crystal & space group & system & method & remark & result \\
\hline
hydrogenated amorphous silicon, with 10% H (modelled as H12Si108) & - & reaction Si-Si + HBr → Si-Br + H-Si of one molecule with one Si-Si bond, at one 2.43 Å bond picked for a low transition state, with the attacked Si bonded to 4 Si, and the leaving Si to 4 Si at angles of 94°, 104° and 126° to the bond & rev-vdW-DF2 on r2SCAN+rVV10 geometries & the same calculation in r2SCAN+rVV10 missed its lab check on reaction energies; a learned potential made the glass; other bonds change too; some cells of the glass have a lower form & energy of the product minus that of the free molecule plus the empty glass -0.66 eV \\
tetragonal Al$_3$Hf & I4/mmm, tetragonal & free-standing [001] NW (diameter 0.94 nm), D022 structure, 36 atoms per repeat, as Al27Hf9, 300 K, current along the wire, by projection on atomic spheres & r²SCAN & partly reconstructed from the ideal cut; a lower structure may have been missed; very sensitive to the Fermi level & G$_{undercoordinated}$/G$_{total}$ (ballistic) 80.0 % \\
Fe in place of Ti at the 180° domain wall on (110) in tetragonal PbTiO3 & - & with a and b clamped to SrTiO3, charge -1, defect at (0.5, 0.5, 0.5) of the non-polar parent's cell, one defect per 91 Å² of wall & LDA on r2SCAN+rVV10 geometries & not checked against measurements; uncorrected for its images' field, which can attract the wall; may not be converged with the cell's length & E$_a$ for the wall step through the defect, easier direction 0.186 eV; E$_a$ for the wall step through the defect, harder direction 0.188 eV; overall DW propagation barrier across the defect site (easier direction) 0.393 eV; overall DW propagation barrier across the defect site (harder direction) 0.394 eV \\
cubic NiSi$_2$ & Fm$\bar{3}$m, cubic & F$_\text{i}$ defect, under 1 bar each of HF and H2, if no compound forms & RPBE on rescaled r2SCAN geometries & not checked against measurements & log₁₀ solubility of F (F/host atomic ratio) at 100 °C -39.7; log₁₀ solubility of F (F/host atomic ratio) at 400 °C -24.0; log₁₀ solubility of F (F/host atomic ratio) at 800 °C -16.7 \\
amorphous SiO$_2$ with a surface OH concentration of 4.1 per nm² & - & reaction O-H* + O-ZnCl* → (O)2Zn* + HCl (later ligand exchange; following O-H* + ZnCl2 → O-ZnCl* + HCl; the grafted Zn is bonded to one O and one OH of the surface), 1.45 nm² cell & r2SCAN+rVV10 & may be largely strain; one patch of a glass that a learned potential made & ZPE(separated products) − ZPE(initial state) -0.14 eV \\
clean rutile TiO$_2$(110) surface & - & surface Ti atom (bonded to 5 O, and to O of the adsorbate; 1.3 Å below the adsorbate-free surface's top heavy atom) beside reacted MoO2Cl2 (split into ClMoO2 (on O and Ti) and Cl (on Ti)), coverage 0.87 per nm² & HSE06 ΔSCF on r2SCAN+rVV10 geometries & its lab check passed, but had no case like this; its calibration, in a metal, may not carry over; other products may be lower; less sure for a transition metal in a compound & Ti 2p3/2 core ionization energy (relative to the vacuum level of the surface with no adsorbate, calibrated using one experimental peak) 464.45 eV \\
β-Si$_3$N$_4$(0001) terminated with 6.0 NH$_2$ and 6.0 NH groups per nm² & - & reaction N-H* + Al(OMe)3 → N-Al(OMe)2* + MeOH (first ligand exchange), 1.50 nm² cell & RPBE//r2SCAN+rVV10 & not checked against measurements & E$_{ads}$ before reaction (negative = bound) -0.88 eV; ΔE from infinitely separated reactants to infinitely separated products 0.30 eV; energy of reaction ΔE$_r$ at the most favourable site studied (reactants and products both separated) -0.05 eV; ΔE$_{rxn}$ from separated reactants to products still adsorbed on the surface 0.67 eV; energy of desorption of the volatile reaction product -0.36 eV \\
ZnInGaO4 & R3m & Ta on In's site, ordered model, charge +2, no free-carrier scattering, 1e20 defects/cm³ & PBEsol (partly with r2SCAN force constants) + T-matrix and Boltzmann transport & the same calculation in r2SCAN missed its lab check on dopants that give free carriers; the defect's scattering is probably a little low; the real, disordered material conducts heat much less well & average rate of phonon scattering by defects at 1 THz from bond-stiffness changes alone 0.31 ns⁻¹; average rate of phonon scattering by defects at 1.5 THz from bond-stiffness changes alone 2.4 ns⁻¹; average rate of phonon scattering by defects at 2 THz from bond-stiffness changes alone 48 ns⁻¹ \\
OH⁻-mediated Si–N bond breaking in the Si(OH)$_3$-NHSiH$_3$ cluster model of silicon nitride in water & - & 1 further explicit water, etchant at 1 mol/L, associative path & DLPNO-CCSD(T)/CBS//B3LYP-D4 plus ωB97M-V/SMD solvation & this method missed its lab check; in ωB97M-V/SMD it lies below a neighboring minimum, so is no barrier from that side; with so few waters the separated reactants lie too high, so the etchant seems too reactive & Gibbs free energy of TS3 (Si-N bond cleavage and H transfer) relative to the separated reactants at 25 °C 22.5 kJ/mol \\
a shorted capacitor of polar (Pca21) Hf0.5Zr0.5O2 (001) between Ti-ended TiN(111) electrodes & - & 8 cation planes thick, ordered alloy, rock-salt TiN strained to fit the film, abrupt single-domain model, polarization counted from cubic fluorite, with 1 O added for each outermost cation at its top interface, polarized toward the top interface & RPBE on r2SCAN+rVV10 geometries & not checked against measurements; a band edge is near the Fermi level in r2SCAN+rVV10, so carriers may spill into the film; electrons in the film probably pin an interface's barrier; the reference film became distorted at an interface & change in conduction band offset at the top electrode relative to the stoichiometric interface -0.05 eV \\
H-elimination step cyclo[CH$_2$CH$_2$CH$_2$CHCH]* → cyclo[CH$_2$CH$_2$CHCHCH]* + H* on an Pt(111) slab & - & - & r2SCAN+rVV10//rev-vdW-DF2 & the same calculation in rev-vdW-DF2 missed its lab check & forward activation barrier from the adsorbed reactant 0.70 eV; saddle-point energy with respect to the gaseous reactant -1.33 eV \\
gas-phase ion-pair formation e⁻ + V(NtBu)Br3 → V(NtBu)Br2⁺ + Br⁻ + e⁻ & - & - & PBE0-D3(BJ)//ωB97X-D3(BJ) & not checked against measurements & thermodynamic threshold energy at 0 K 7.96 eV \\
La on Hf's site in a stack of monoclinic HfO$_2$(010) between TiN(001) electrodes with 7.5 more O per nm² & - & 5.7 Å from the electrode's outer plane at interface 1, in the monoclinic HfO2, at a site bonded to 7 O, 9.4×10¹³ per cm² & r²SCAN & one site in one model; not checked against measurements & defect formation energy (DFE) at the electrode's E$_F$, w.r.t. La(dhcp) and Hf(hcp) 2.22 eV \\
p(2×2)-reconstructed clean Ge(100) with buckled dimers & - & one impact of a neutral 50 eV Ar atom, incident along the normal, aimed at a point 0.1 Å from the middle of the widest gap between the top atoms, on a line that passes 1.88 Å from Ge 1.6 Å below the top and 0.26 Å from Ge 3.0 Å below the top, slab at 0 K, depths below the host's highest atom, negative above it & r2SCAN molecular dynamics & one trajectory, not a mean & depth of the impinging particle after 28.4 fs of simulation time 1.75 Å; depth of the impinging particle after 58.1 fs of simulation time 0.96 Å; depth of the impinging particle after 84.4 fs of simulation time -0.03 Å; depth of the impinging particle after 122.5 fs of simulation time -1.61 Å; depth of the impinging particle after 147.9 fs of simulation time -2.68 Å \\
reaction Ir(MeCp)(chd)* → Ir(MeCp)* + chd* on Ir(211) precovered with 5.5 H per nm² & - & 1.82 nm² cell, chd: 1,3-cyclohexadiene & RPBE//rev-vdW-DF2 & the clean surface's value is doubtful & transition-state destabilization relative to the clean surface, both energies referenced to the gas (positive = less stable) 1.46 eV \\
the gas-phase dissociation Ge(NMe2)3⁺ → Ge(NMe2)2 + NMe2⁺ (rearranged) & - & - & ωB97M-V//ωB97X-D3(BJ) & not checked against measurements & dissociation energy (T = 0 K) 1.15 eV \\
amorphous Ga-Zn oxide (Ga:Zn = 2:1) & - & O atom (bonded to 2 Ga and 2 Zn; 3.87 Å from the defect) at interstitial H (charge +1; as a hydroxyl; nearest metals Ga at 2.3 Å, Ga at 2.6 Å, Ga at 2.7 Å, Ga at 3.1 Å and Ga at 3.3 Å) & r²SCAN & such values missed their lab check; a learned potential made the glass; includes a lasting rearrangement of the glass & ¹⁷O quadrupole coupling C_Q (eQV_zz/h) 3.47 MHz; EFG asymmetry parameter η 0.37 \\
adsorbate-free Ag (111) facet & - & Al atom (in C2H6Al; bonded to 2 C, and to 3 Ag of the surface) of the adsorbed product of the step AlMe3 → AlMe2* + Me*, coverage 0.87 per nm² & r2SCAN+rVV10 & the product may have lower forms & bond length d(Al-C) 1.97 Å; distance from adsorbate Al to the bonded surface Ag atom 2.75 Å; height h above the top non-H atom of the adsorbate-free slab 2.2 Å \\
Al at the coincidence-site interface joining Ru(0001) to TiN(001) & - & one solute atom per 1.01 nm², matched at 16:11 surface cells, rotated by 4.3°, TiN strained by 3.1% and -0.2% & RPBE & not checked against measurements; an idealized interface, with no sites tried inside the TiN & solute binding energy at the most stable site relative to a substitutional site in bulk Ru, negative if bound -0.61 eV \\
gaseous Te(NEtMe)2 & - & name: bis(ethylmethylamido)tellurium & PBE0-D3(BJ)//ωB97X-D3(BJ) & not checked against measurements; the ion is at best metastable & ionization energy (adiabatic) 6.82 eV \\
hydroxyl-covered (0001) face of alpha-Al$_2$O$_3$ with 15.3 bridged OH groups/nm² & - & band of the Mo-F stretch of F bonded to Mo (the higher in wavenumber of 2 such; one mode per cell) at the reacting site after the step O-H* + MoF6 → O-MoF5* + HF, 1.4 nm² cell & GGA-PBEsol & not checked against measurements; the product may have lower forms; rough, from few k-points & IR intensity per cell summed over both in-plane directions 41 km/mol \\
solid Pd(C11H21N2)2 (C11H21N2 has SMILES CC(=CC(C)=NC(C)C)[N-]C(C)C) & - & molecular crystal, space group P-1, 2 formula units per primitive cell & PBE0-D4//rev-vdW-DF2 & the same calculation in rev-vdW-DF2 missed its lab check on differences between like compounds & sublimation energy excluding zero-point and thermal contributions 116.8 kJ/mol; latent heat of sublimation at 298 K, estimated by subtracting 2RT from the static energy 111.8 kJ/mol; D4 dispersion correction to the static sublimation energy 138.9 kJ/mol \\
bixbyite Y$_2$O$_3$ & - & Ge$_\text{Y}$-Ge$_\text{Y}$ pair, charge -1, spin 1/2, on the Y site with 6 O at a mean 2.28 Å and the Y site with 6 O at a mean 2.28 Å, about C1 symmetry, nucleus: O with 1 Ge at 1.78 Å and 2 Y at 2.22 to 2.50 Å, 1.78 Å from the atom with the most spin & PBEsol on HSE06 geometries & this charge is never the stable one & Fermi contact hyperfine coupling a$_{iso}$ of ¹⁷O -44.9 MHz; ¹⁷O anisotropic HFCC A$_{aniso}$ (A∥ = A$_{iso}$ + 2A_aniso) -17.2 MHz; ¹⁷O quadrupole coupling constant -4.73 MHz; ∫(ρ↑ − ρ↓) dV over the atom's Voronoi cell 0.104 electrons \\
SiH$_4$* → SiH$_3$* + H* on Cl-precovered, Si-terminated TaSi$_2$(10$\bar{1}$2) (9.2 Cl/nm²) & - & 1.53 nm² cell & r2SCAN+rVV10//rev-vdW-DF2 & the same calculation in rev-vdW-DF2 missed its lab check on clean surfaces' barriers; the surface itself rearranges; an adsorbed state may be short-lived; the layer has a lower arrangement that the search missed; the layer rearranges into a higher form than its reference, and a lower one may exist; may include a further rebuilding of the surface; the layer is metastable & forward activation barrier from the adsorbed reactant 0.93 eV \\
amorphous ternary oxide containing indium and zinc in a mole ratio of 1 to 2 & - & O atom (neighbours Zn at 1.98 Å (which has 4 O), In at 2.18 Å (5 O), In at 2.23 Å (6 O), Zn at 2.24 Å (3 O); 3.2 Å from the defect) at an O vacancy (charge 0; the missing O was bonded to 3 Zn; nearest metals Zn at 1.5 Å, Zn at 1.7 Å, Zn at 1.7 Å, Zn at 2.9 Å and Zn at 3.2 Å), 1 eV broadening, energy scale calibrated to ZnO's measured peak & r2SCAN with half a core hole & such values missed their lab check; a learned potential made the glass & leading-edge position of the O K-edge XAS at σ$_{abs}$ = 0.25 Mb 531.35 eV; spectral centroid E$_c$ of the oxygen K-edge absorption in the range 528 to 548 eV 538.18 eV; O K-edge XAS peak position (1st of 2 peaks) 533.3 eV; energy of the 2nd of 2 maxima in the oxygen K-edge X-ray absorption spectrum 545.9 eV \\
cubic PtAl$_2$ & Fm$\bar{3}$m, cubic & fluorite-type structure, in tension along [211], other stresses relaxed & GGA-PBEsol & the same calculation in r2SCAN missed its lab check; in r2SCAN an instability sets in before the peak & theoretical tensile strength, taken at the first true-stress peak 7.15 GPa \\
amorphous 1:4:1 indium-gallium-zinc oxide & - & O atom (bonded to 3 Ga; 2.47 Å from the defect) at interstitial H (charge -1; as H on metal; nearest metals Ga at 1.6 Å, Zn at 1.8 Å, Ga at 2.8 Å, Ga at 2.9 Å and Ga at 3.0 Å) & HSE06 on r2SCAN geometries & such values missed their lab check; a learned potential made the glass; usually not the lowest form at this charge & ¹⁷O quadrupole coupling C_Q (eQV_zz/h) 7.03 MHz \\
clean β-Ga$_2$O$_3$(010) surface & - & F atom (in F5W; bonded to W, and to Ga of the surface; F-W 2.28 Å, F-surface Ga 1.84 Å) of reacted WF6 (split into F5W (on Ga and O) and F (on Ga)), coverage 0.73 per nm² & r2SCAN ΔSCF on r2SCAN+rVV10 geometries & not checked against measurements; the surface is metastable, as it has a lower form; other products may be lower & ΔBE(F 1s) vs. F bonded to W in WF$_6$(g) -2.52 eV; ΔBE_initial(F 1s) vs. F bonded to W in WF$_6$(g) -1.34 eV; screening contribution to the F 1s binding energy shift with respect to F bound to W in gaseous WF$_6$ -1.18 eV \\
amorphous ternary oxide containing gallium and zinc in a mole ratio of 1 to 1 & - & O atom (bonded to 1 Ga and 2 Zn; to 1 Ga and 3 Zn without the defect; 2.36 Å from the defect) at interstitial H (charge +1; as a hydroxyl; nearest metals Ga at 2.4 Å, Zn at 2.6 Å, Ga at 2.7 Å, Zn at 2.9 Å and Ga at 3.1 Å) & LAK on r2SCAN geometries & such values missed their lab check; a learned potential made the glass & ¹⁷O quadrupole coupling C_Q (eQV_zz/h) 4.50 MHz \\
transition state of the gas-phase reaction Ru(C2H5)Cp(CO)2 + SiH3OH → Ru(OSiH3)Cp(CO)2 + C2H6 & - & singlet path, step 2 of 2; second reactant: a molecular model of a lone silanol, in its smallest model; surface modeled: silica & ωB97X-D3(BJ) & - & imaginary frequency magnitude 52 cm-1; carbon–oxygen interatomic distance for the additional bond joining the reactants 1.41 Å; Mayer bond order of the additional C–O bond between the two reactants 0.71; Hirshfeld partial charge summed over the first reactant's atoms 0.05 e \\
cubic ordered In$_{0.25}$Al$_{0.75}$P & P$\bar{4}$3m, cubic & Li$_\text{i}$ defect, an ordered alloy & r²SCAN & - & Q$_{Bader}$(Li), q = +1 0.86 e \\
CH$_2$NH$_2$* dissociation to CHNH$_2$* + H* on the Ti$_5$Si$_3$(0001) surface exposing both Si and Ti & - & - & harmonic transition-state theory on optB88-vdW//rev-vdW-DF2 & the same calculation in rev-vdW-DF2 missed its lab check on barriers; the program warned about an electronic state; the barrier may be too low, as DFT didn't follow the whole path & lg(k$_{fwd}$/s⁻¹) at 200 °C 4.4; lg(k$_{fwd}$/s⁻¹) at 300 °C 6.0; lg(k$_{fwd}$/s⁻¹) at 400 °C 7.1; log10 of the reverse rate constant in s⁻¹ at 300 °C, per site at unit coverages -1.2 \\